First-principles data

Crystal  Space group  Case  Method  Remark  Surface energy γ [J/m^2]
CsFeGaF6(11-20) surface  P312, #149  slab thickness = 5.4 Å  DFT (PBEsol)  -  0.28
PtSbAs  P213  (001) surface, 9.3 Å film  rMS-RPBEl  doubtful: it includes the strain energy of another functional's geometry  0.89
BaAgZn2(11-20) surface  R-3m, #166  slab thickness = 9.0 Å  rev-vdW-DF2  doubtful: it includes the strain energy of another functional's geometry  0.72
Ca3In3Sn2(110) surface  Cmcm, #63  slab thickness = 8.7 Å  r2SCAN+D3(BJ)  doubtful: it includes the strain energy of another functional's geometry  0.90